Simulation summary

With DFT (PBEsol), we obtain for the band of the rock of CH3 bonded to Si (the highest in wavenumber of 3 such; 3 modes per cell) at the reacting site after the step SiMe3(NMe2) → SiMe3* + NMe2* on bare (010)-oriented β-Ga2O3 surface (slab model with a cell area of 1.4 nm²) (remark: not checked against measurements; the product may have lower forms) an infrared band strength per cell for out-of-plane polarisation of 82 km/mol.